formula & case & method & remark & result \\
\hline
amorphous HfO2 with 6.7 OH per nm² & HfCl4 adsorbed on a full inhibitor layer of FC6H4NH2 (bound by FC6H4NH2 + OH* → C6H5NF* + H2O; 3.3 per nm²), less one molecule per cell,, 1.19 nm² cell & transition-state theory on optB88-vdW//r2SCAN+rVV10 & not checked against measurements; one patch of a glass that a learned potential made; with estimated vibrations & activation energy for molecular desorption from the Arrhenius equation at 250 °C 2.52 eV; log10 of the rate constant for non-dissociative desorption in s⁻¹ at 150 °C -11.9; log10 of the rate constant for non-dissociative desorption in s⁻¹ at 250 °C -6.1; log10 of the rate constant for non-dissociative desorption in s⁻¹ at 350 °C -2.3 \\
clean (110) surface of tungsten & reaction [C6H6N]* + HfCpCl3 → Cl* + [C6H6N]Hf(C5H5)Cl2* (HfCpCl3 = trichloro(cyclopentadienyl)hafnium) at a full inhibitor layer of aniline (bound by aniline → C6H6N* + ½ H2; 2.7 per nm²), supercell area of 1.48 nm² & r2SCAN+rVV10 & not checked against measurements; an unconfirmed saddle & TS energy relative to separated reactants -0.58 eV; E$_{a}$ from the adsorbed state 0.19 eV \\
clean (0001) surface of ruthenium & bis(ethylcyclopentadienyl)ruthenium adsorbed on a full inhibitor layer of hexanethiol (bound by HexSH → C6H13S* + ½ H2; 5.7 per nm²), less one molecule per cell,, supercell area of 1.57 nm² & transition-state theory on rev-vdW-DF2//r2SCAN+rVV10 & not checked against measurements; with estimated vibrations & log10 of the rate constant for non-dissociative desorption in s⁻¹ at 150 °C 12.8 \\
OH-terminated α-cristobalite SiO$_{2}$(101) (single silanols, 4.9 OH/nm²) & reaction O-H* + Ru(PhEt)(Et-chd) → O-Ru(Et-chd)(PhEt·H)* (Ru(PhEt)(Et-chd) = (1-ethyl-1,4-cyclohexadiene)(ethylbenzene)ruthenium), 1.63 nm² supercell, gas pressure 10 Pa & transition-state theory on rev-vdW-DF2//r2SCAN+rVV10 & this method missed its lab check on sticking probabilities; a lower path may exist; with estimated vibrations & common logarithm of the forward reaction rate coefficient (per second, from the adsorbed state) at 250 °C -4.1 \\
clean (100) surface of copper & reaction MoCl5 → MoCl4* + Cl* at a full inhibitor layer of butanethiol (bound by BuSH → C4H9S* + ½ H2; 5.9 per nm²), 1.01 nm² supercell, gas pressure 10 Pa & transition-state theory on r2SCAN+rVV10 & not checked against measurements; an unconfirmed saddle; each molecule is taken to wait as the bound ion; the adsorbed precursor is ionized, so this holds only at about one per cell; with estimated vibrations & log10 of the attempt frequency for reaction from the adsorbed state in s⁻¹ at 400 °C 12.5; common logarithm of the forward reaction rate coefficient (per second, from the adsorbed state) at 400 °C -2.2 \\
clean TiN (100) facet & bis(ethylcyclopentadienyl)ruthenium adsorbed on a full inhibitor layer of 1,2-ethanedithiol (bound by ethanedithiol → C2H5S2* + ½ H2; 3.4 per nm²), supercell area of 1.78 nm² & r2SCAN+rVV10 & the reference layer relaxed to a lower form & nearest-neighbor distance from the molecule's H to inhibitor S 2.56 Å; Ru height of the precursor above the pristine layer's top heavy atom 3.4 Å; Q$_{Bader}$(adsorbate) -0.02 e \\
amorphous MoO$_{3}$ surface bearing 4.1 OH groups per square nanometer, a model of the native oxide on Mo metal & reaction O-[C4H12NSi]* + Hf(NMe2)4 → O-Hf(NMe2)3* + [C4H12NSi]NMe2 (Hf(NMe2)4 = tetrakis(dimethylamido)hafnium) at a full inhibitor layer of bis(dimethylamino)dimethylsilane (bound by SiMe2(NMe2)2 + H* → SiC4H12N* + C2H7N; 2.0 per nm²), less one molecule per cell,, supercell area of 1.46 nm² & r2SCAN+rVV10 & not checked against measurements; may be too low, as electrons probably enter the slab's coarsely sampled conduction band; one patch of a glass that a learned potential made & reaction energy from the separated reactants to the adsorbed products -1.27 eV \\